Computed values

Crystal; Space group; System; Method; Remark; Calculated band gap [eV]; experiment
In2PAs; #160; -; DFT (PBE); doubtful: so small a gap may close between the k-points; 0.0; -
CuAu-I ordered InGaAs2; #115; (001) biaxial strain, ε∥ = +1.6%, ε⊥ = 0; PBEsol+SOC; -; 0.0; unstrained Ga0.5In0.5As (alloy, F-43m): band gap 0.75 eV
MnFe2Co; #10; (001) in-plane biaxial strain of -1%; DFT (PBE); -; 0.0; -
InAlAsBi; #25; same cell size and shape as InAlAsSb; r2SCAN meta-GGA; -; 0.0; -
W3MoS7Se; #156; [1-100] axis strained uniaxially by -1.5%; GFN1-xTB (tight binding); -; 1.1; -
Ni3Ag3Sn2; #38; (001) in-plane biaxial strain of -3%; DFT (PBEsol); -; 0.0; -
InGaS2; #187; -; HSE06@PBE; -; 1.8; -
lead dichloride (PbCl2); -; nanosheet; PBE0@PBE; -; 4.7; -
spinel MgRh2O4; Fd-3m; -; HSE06 hybrid DFT; -; 3.2; -
Sr3HfTi2O9; #65; -; mBJ; -; 3.2; -
MoReTe4; #187; P = 4 GPa; rVV10; -; 0.0; -
TiWO5; Pmn21; -0.8% biaxial strain in the (001) plane; r2SCAN+D3(BJ); -; 1.4; -
Zn2SSe; #156; -; AM05; -; 1.4; -
Cr4AlGeC2; #187; -; DFT (PBEsol); -; 0.0; -
Rb2TaNbO6; #25; P = 20 GPa; HSE06@PBE; -; 3.7; -
Tl4C2Ge; R3m; -; rev-vdW-DF2; -; 0.0; -
YSc2InN4; #119; -; GW (G0W0@PBE); -; 1.6; -
In3AlN4; #7; -; HSE03; -; 1.3; -
GeSi5N8; #6; [100] axis strained uniaxially by -2%; HSE06@PBE; -; 5.4; -
La2WO6; #68; -; PBE0@PBE; -; 5.5; -
Li2PdAl; #216; -; SCAN; -; 0.0; -
GeSSe; -; sheet, +2% biaxial strain in its plane; HSE06 hybrid DFT; -; 0.9; -
SrPbZr2S6; Pmm2; -; HSE06@PBE; -; 1.8; -
BST 50/50 (BaSrTi2O6); #123; P4/mmm configuration, 67% heteroatomic pairs; HSE06 hybrid DFT; -; 3.2; Ba0.5Sr0.5TiO3 (alloy, Pm-3m): optical gap 3.96 eV (film)